{"compound": "SrS3 (strontium trisulfide)", "space_group": "Aea2", "method": "SevenNet-0 (machine-learned potential)", "remark": "doubtful: it relaxed to a cell whose proportions differ from the given one's by over 8%", "G_H [GPa]": 4.68, "VRH Young's modulus [GPa]": 13.30, "VRH Poisson's ratio": 0.421, "longitudinal sound velocity v_l (polycrystalline) [km s⁻¹]": 3.436, "isotropic aggregate V_S [km s⁻¹]": 1.267, "Debye temperature (elastic) [K]": 144.2}
{"compound": "Sr3La4O9", "space_group": "R3", "system": "neutral antisite Sr on the La sublattice (site 2 of 4), simulation box of 32 atoms", "method": "DFT-r2SCAN", "average outward movement of the atoms coordinating the defect site [angstrom]": 0.065, "max. displacement of host atoms [angstrom]": 0.144}
{"compound": "SrAu4ZnIn", "space_group": "I-4m2", "system": "(1 0 0) facet, film thickness 7.1 Å", "method": "DFT-r2SCAN", "avg. NN distance r_NN [angstrom]": 2.782, "distance between the top and bottom atomic planes of the slab [angstrom]": 5.836, "minimum distance between any two atoms [angstrom]": 2.695}
{"compound": "TiNbWO8", "space_group": "Amm2", "method": "DFT (LDA)", "density of electronic states g(E) within roughly 0.4 eV on either side of the Fermi level [states/eV per atom]": 0.521, "max. atomic spin moment m_s [μ_B]": 0.000}
{"compound": "Ti2Ru", "space_group": "Cmcm", "method": "DFT-PBEsol", "V/N [Å³/atom]": 14.8}
{"compound": "RuNbO4", "space_group": "P-42_1m", "system": "(0 0 1) facet, film thickness 11.5 Å", "method": "HISS", "ionization potential [eV]": 5.52}
{"compound": "Pb4CdSTe4", "space_group": "R-3m", "method": "PET-OMAD-S (machine-learned potential)", "frequency of the lowest Γ-point optical mode (negative values denote imaginary frequencies) [cm⁻¹]": 30.80}
{"compound": "MnFe3PtNi3", "space_group": "Imm2", "system": "Zn substituting for Ni (site 2 of 3), 8.33% Zn", "method": "HSE12s", "density of electronic states g(E) within roughly 0.4 eV on either side of the Fermi level [states/eV per atom]": 0.279, "spin polarization near the Fermi level [%]": -28.43, "total magnetization of the cell [μ_B]": 65.73, "max. atomic spin moment m_s [μ_B]": 4.050}
{"compound": "NiVO4", "space_group": "Imma", "method": "M08-HX", "calculated largest energy gap near the Fermi level [eV]": 5.365, "calculated electronic gap between occupied and empty levels [eV]": 5.365, "max. atomic spin moment m_s [μ_B]": 0.937}
{"compound": "Ni3Ga2Al", "space_group": "P4/mmm", "system": "(1 1 0) facet, film thickness 8.1 Å", "method": "DFT-r2SCAN", "work function Φ [eV]": 4.79}
{"compound": "BaPt2Al2", "space_group": "Cmme", "system": "Zn replacing Al (4-fold site), site fraction 1/12", "method": "MACE-MPA-0 (machine-learned potential)", "remark": "doubtful", "ΔE_sub [eV]": 0.52}
{"compound": "CoCu4", "space_group": "R-3m", "system": "(0001) facet, film thickness 10.3 Å", "method": "DFT-PBEsol", "work function Φ [eV]": 4.96}
{"compound": "BaInO3", "space_group": "Pm-3m", "method": "DFT-PBEsol", "density of electronic states g(E) within roughly 0.4 eV on either side of the Fermi level [states/eV per atom]": 0.880}
{"compound": "ordered Cd0.2Hg0.8S0.2Se0.8", "space_group": "I-4m2", "system": "(1 0 0) facet, film thickness 6.4 Å", "method": "vdW-DF2", "electron affinity (EA) [eV]": 5.06}
{"compound": "Y6GaSb2", "space_group": "P-62m", "method": "PET-OMat-S (machine-learned potential)", "elastic tensor component C44 [GPa]": 43.59, "VRH Poisson's ratio": 0.274, "longitudinal sound velocity v_l (polycrystalline) [km s⁻¹]": 4.250, "isotropic aggregate V_S [km s⁻¹]": 2.373, "Debye temperature (elastic) [K]": 259.2}
{"compound": "Ti3VO8", "space_group": "Immm", "system": "(0 0 1) facet, film thickness 9.7 Å", "method": "DFT-HSE06", "remark": "doubtful: it includes the strain energy of another functional's geometry", "surface formation energy [J m⁻²]": 0.69}
{"compound": "Zr2AuC", "space_group": "Cmcm", "system": "(0 0 1) facet, film thickness 4.7 Å", "method": "DFT-PBEsol", "surface formation energy [J m⁻²]": 1.70}
{"compound": "Au2Al", "system": "thin film exposing the (001) face, ≈11-Å-thick layer", "method": "DFT-PBEsol", "unit-cell parameter a [angstrom]": 2.984, "b-axis length [angstrom]": 2.984, "avg. NN distance r_NN [angstrom]": 2.654}
{"compound": "Sc5SnTe5", "space_group": "C2/m", "system": "(100) surface, 12.2 Å film", "method": "vdW-DF-C09", "remark": "doubtful: it includes the strain energy of another functional's geometry", "surface formation energy [J m⁻²]": 1.25}
{"compound": "Au5Ga2SnPb", "space_group": "Cm", "method": "DFT-r2SCAN", "calculated density [g/cm³]": 12.89, "avg. NN distance r_NN [angstrom]": 2.668, "unit-cell parameter a [angstrom]": 13.46, "b-axis length [angstrom]": 3.931, "cell length c [angstrom]": 9.656, "β (conventional cell) [deg]": 133.0}
{"compound": "Fr2ScAgCl6", "space_group": "I4/mmm", "system": "S replacing Cl, site fraction 1/18", "method": "EV93", "total magnetization of the cell [μ_B]": 1.007, "max. atomic spin moment m_s [μ_B]": 0.474}
{"compound": "TiSnPt2Se8", "space_group": "C2/m", "system": "neutral Se vacancy (site 4 of 4), 24-atom cell", "method": "rev-vdW-DF2", "density of electronic states g(E) within roughly 0.4 eV on either side of the Fermi level [states/eV per atom]": 0.265}
{"compound": "BaMg2O3", "space_group": "Immm", "system": "(100) surface, 5.3 Å film", "method": "DFT-HSE06", "electron affinity (EA) [eV]": 1.75}
{"compound": "LaIrSbO6", "space_group": "P312", "system": "F replacing O, site fraction 1/18", "method": "DFT-PBEsol", "density of electronic states g(E) within roughly 0.4 eV on either side of the Fermi level [states/eV per atom]": 0.482, "spin polarization near the Fermi level [%]": -28.67, "total magnetization of the cell [μ_B]": 1.981, "max. atomic spin moment m_s [μ_B]": 0.377}
{"compound": "ScMn2Al5", "space_group": "I4/mmm", "system": "(1 0 0) facet, film thickness 9.8 Å", "method": "DFT-HSE06", "calculated E_g [eV]": 0.00}
{"compound": "HfNb2Si2", "system": "thin film exposing the (100) face, thickness t ≈ 10 Å (ordered-cell indices), Zr substitution at the outermost Nb sites", "method": "DFT-r2SCAN", "density of electronic states g(E) within roughly 0.2 eV on either side of the Fermi level [states/eV per atom]": 0.629}
{"compound": "Lu2S2Te", "space_group": "Immm", "system": "(0 1 0) facet, film thickness 13.1 Å", "method": "DFT-r2SCAN", "calculated smallest direct gap [eV]": 2.258}
{"compound": "Pd8Au3", "space_group": "C2/m", "method": "DFT-r2SCAN", "density of electronic states g(E) within roughly 0.4 eV on either side of the Fermi level [states/eV per atom]": 1.368}
{"compound": "CrFeCo2", "space_group": "I-4m2", "system": "(1 0 0) facet, film thickness 3.5 Å", "method": "MEAM (force field)", "surface formation energy [J m⁻²]": 2.00}
{"compound": "ScAgZrSe4", "space_group": "Imma", "system": "neutral Sc vacancy, 28-atom supercell, elemental reference states", "method": "vdW-DF-cx", "remark": "doubtful: it includes the strain energy of another functional's geometry", "defect formation energy [eV]": 6.44}
{"compound": "Ba6Au3Cu9Zn2As10", "space_group": "P2", "system": "far configuration", "method": "DFT-PBEsol", "remark": "doubtful", "binding energy E_b of the defect pair (negative for attraction) [eV]": 0.321}
{"compound": "NbWPtAl3", "space_group": "R3m", "method": "vdW-DF3-opt2", "V/N [Å³/atom]": 15.1}